Calculated properties

* (O2)Sb(Cl2)F6 (P-1): r2SCAN+rVV10 antimony 5s occupation number per atom 0.6, Sb 5s-band center vs. VBM (occupied states) -7.76 eV, antimony 5p occupation number per atom 0.8, Sb 5p-band center vs. VBM (occupied states) -4.59 eV, chlorine 3p occupation number per atom 4.5, Cl 3p-band center vs. VBM (occupied states) -2.72 eV
* TlRb<sub>4</sub>O<sub>3</sub> (Cc): r2SCAN+rVV10 oxygen 2p occupation number per atom 5.2, O 2p-band center vs. VBM (occupied states) -1.50 eV
* ZnGe<sub>2</sub>Cl<sub>6</sub> (C2/c): r2SCAN+rVV10 zinc 3d occupation number per atom 10, Zn 3d-band center vs. VBM (occupied states) -6.13 eV, germanium 4s occupation number per atom 1.9, Ge 4s-band center vs. VBM (occupied states) -5.57 eV, germanium 4p occupation number per atom 1.6, chlorine 3p occupation number per atom 5.4
* GaHf<sub>4</sub>C<sub>2</sub>S (P-6m2): r2SCAN hafnium 5d occupation number per atom 2.9, centroid of the occupied Hf 5d PDOS (E<sub>F</sub> = 0) -3.47 eV, gallium 4s occupation number per atom 1.2, centroid of the occupied Ga 4s PDOS (E<sub>F</sub> = 0) -5.95 eV, gallium 4p occupation number per atom 2.2, centroid of the occupied Ga 4p PDOS (E<sub>F</sub> = 0) -2.18 eV
* GaIrSc (P-62m): r2SCAN scandium 3d occupation number per atom 1.8, centroid of the occupied Sc 3d PDOS (E<sub>F</sub> = 0) -2.58 eV, iridium 5d occupation number per atom 8.1, centroid of the occupied Ir 5d PDOS (E<sub>F</sub> = 0) -2.83 eV, gallium 4s occupation number per atom 1.2, centroid of the occupied Ga 4s PDOS (E<sub>F</sub> = 0) -6.98 eV
* SnMoHf (I4mm): r2SCAN hafnium 5d occupation number per atom 3.0, centroid of the occupied Hf 5d PDOS (E<sub>F</sub> = 0) -2.34 eV, molybdenum 4d occupation number per atom 5.5, centroid of the occupied Mo 4d PDOS (E<sub>F</sub> = 0) -1.85 eV, tin 5s occupation number per atom 1.2, centroid of the occupied Sn 5s PDOS (E<sub>F</sub> = 0) -8.42 eV
* ZnRuLa (P-62m): r2SCAN lanthanum 5d occupation number per atom 2.4, centroid of the occupied La 5d PDOS (E<sub>F</sub> = 0) -2.27 eV, lanthanum 4f occupation number per atom 0.2, centroid of the occupied La 4f PDOS (E<sub>F</sub> = 0) -1.36 eV, ruthenium 4d occupation number per atom 7.7, centroid of the occupied Ru 4d PDOS (E<sub>F</sub> = 0) -1.55 eV
* BaRh3Zn2 (P6/mmm): r2SCAN barium 5p occupation number per atom 6.0, centroid of the occupied Ba 5p PDOS (E<sub>F</sub> = 0) -12.66 eV, rhodium 4d occupation number per atom 8.7, centroid of the occupied Rh 4d PDOS (E<sub>F</sub> = 0) -1.59 eV, zinc 3d occupation number per atom 10, centroid of the occupied Zn 3d PDOS (E<sub>F</sub> = 0) -6.81 eV
* C<sub>5</sub>H<sub>5</sub>AuClNO (P-1): r2SCAN+rVV10 nitrogen 2p occupation number per atom 3.7, N 2p-band center vs. VBM (occupied states) -6.35 eV, hydrogen 1s occupation number per atom 0.6, H 1s-band center vs. VBM (occupied states) -7.16 eV, gold 5d occupation number per atom 9.5, Au 5d-band center vs. VBM (occupied states) -2.29 eV
* CoBaKH<sub>6</sub> (F-43m): r2SCAN potassium 3p occupation number per atom 6.0, K 3p-band center vs. VBM (occupied states) -12.95 eV, barium 5p occupation number per atom 6.0, Ba 5p-band center vs. VBM (occupied states) -12.03 eV, cobalt 3d occupation number per atom 7.9, Co 3d-band center vs. VBM (occupied states) -0.61 eV
* NaTaS3 (C2/c): r2SCAN tantalum 5d occupation number per atom 3.5, sulfur 3p occupation number per atom 4.7, S 3p-band center vs. VBM (occupied states) -2.09 eV
* Al<sub>2</sub>PtLaGe (I4mm): r2SCAN lanthanum 5d occupation number per atom 2.2, centroid of the occupied La 5d PDOS (E<sub>F</sub> = 0) -2.66 eV, lanthanum 4f occupation number per atom 0.2, centroid of the occupied La 4f PDOS (E<sub>F</sub> = 0) -1.91 eV, platinum 5d occupation number per atom 9.0, centroid of the occupied Pt 5d PDOS (E<sub>F</sub> = 0) -4.24 eV
* Ti4PN3 (P63/mmc): r2SCAN titanium 3d occupation number per atom 2.6, centroid of the occupied Ti 3d PDOS (E<sub>F</sub> = 0) -3.54 eV, phosphorus 3p occupation number per atom 3.7, centroid of the occupied P 3p PDOS (E<sub>F</sub> = 0) -3.96 eV, nitrogen 2p occupation number per atom 4.2, centroid of the occupied N 2p PDOS (E<sub>F</sub> = 0) -5.48 eV
* VNa<sub>2</sub>RbS<sub>4</sub> (I-42m): r2SCAN+rVV10 rubidium 4p occupation number per atom 6.0, Rb 4p-band center vs. VBM (occupied states) -9.79 eV, vanadium 3d occupation number per atom 3.7, V 3d-band center vs. VBM (occupied states) -2.15 eV, sulfur 3p occupation number per atom 4.9, S 3p-band center vs. VBM (occupied states) -1.54 eV
* NpLuBa<sub>2</sub>O<sub>6</sub> (Fm-3m): r2SCAN+U barium 5p occupation number per atom 5.9, Ba 5p-band center vs. VBM (occupied states) -12.68 eV, lutetium 5d occupation number per atom 1.3, Lu 5d-band center vs. VBM (occupied states) -3.82 eV, lutetium 4f occupation number per atom 14, Lu 4f-band center vs. VBM (occupied states) -2.75 eV
* Pd<sub>20</sub>Ce<sub>3</sub>Ge<sub>6</sub> (Fm-3m): r2SCAN germanium 4s occupation number per atom 1.3, centroid of the occupied Ge 4s PDOS (E<sub>F</sub> = 0) -9.96 eV, germanium 4p occupation number per atom 2.8, centroid of the occupied Ge 4p PDOS (E<sub>F</sub> = 0) -4.16 eV
* SnGa<sub>2</sub>Cl<sub>8</sub> (C2/m): r2SCAN+rVV10 gallium 4s occupation number per atom 0.9, Ga 4s-band center vs. VBM (occupied states) -8.33 eV, gallium 4p occupation number per atom 1.5, tin 5s occupation number per atom 2.0, Sn 5s-band center vs. VBM (occupied states) -4.29 eV, tin 5p occupation number per atom 1.2
* GaMgTe<sub>3</sub> (P2<sub>1</sub>/m): r2SCAN+rVV10 gallium 4s occupation number per atom 1.2, centroid of the occupied Ga 4s PDOS (E<sub>F</sub> = 0) -7.40 eV, gallium 4p occupation number per atom 1.8, tellurium 5s occupation number per atom 1.8, centroid of the occupied Te 5s PDOS (E<sub>F</sub> = 0) -11.36 eV, tellurium 5p occupation number per atom 4.5
* Au<sub>2</sub>RhSc (I-4m2): r2SCAN scandium 3d occupation number per atom 1.8, centroid of the occupied Sc 3d PDOS (E<sub>F</sub> = 0) -2.63 eV, rhodium 4d occupation number per atom 8.5, centroid of the occupied Rh 4d PDOS (E<sub>F</sub> = 0) -1.70 eV, gold 5d occupation number per atom 9.6, centroid of the occupied Au 5d PDOS (E<sub>F</sub> = 0) -4.83 eV
* Tl<sub>5</sub>SbSe<sub>4</sub> (C2/m): r2SCAN+rVV10 selenium 4p occupation number per atom 4.5, Se 4p-band center vs. VBM (occupied states) -2.52 eV
* Al<sub>6</sub>IrGe<sub>2</sub> (P-62m): r2SCAN germanium 4p occupation number per atom 3.1, centroid of the occupied Ge 4p PDOS (E<sub>F</sub> = 0) -3.79 eV
* Au<sub>2</sub>Pd<sub>3</sub>Ba (P6/mmm): r2SCAN barium 5p occupation number per atom 6.0, centroid of the occupied Ba 5p PDOS (E<sub>F</sub> = 0) -13.02 eV, palladium 4d occupation number per atom 9.5, centroid of the occupied Pd 4d PDOS (E<sub>F</sub> = 0) -2.00 eV, gold 5d occupation number per atom 9.7, centroid of the occupied Au 5d PDOS (E<sub>F</sub> = 0) -4.01 eV
* TaO2At (Cmcm): r2SCAN+rVV10 tantalum 5d occupation number per atom 2.5, Ta 5d-band center vs. VBM (occupied states) -5.70 eV, oxygen 2p occupation number per atom 4.9, O 2p-band center vs. VBM (occupied states) -5.28 eV, astatine 6p occupation number per atom 5.1, At 6p-band center vs. VBM (occupied states) -2.47 eV
* Ni<sub>7</sub>Ge<sub>4</sub> (Imm2): r2SCAN nickel 3d occupation number per atom 8.9, centroid of the occupied Ni 3d PDOS (E<sub>F</sub> = 0) -2.22 eV, germanium 4s occupation number per atom 1.5, centroid of the occupied Ge 4s PDOS (E<sub>F</sub> = 0) -9.80 eV, germanium 4p occupation number per atom 3.0, centroid of the occupied Ge 4p PDOS (E<sub>F</sub> = 0) -4.57 eV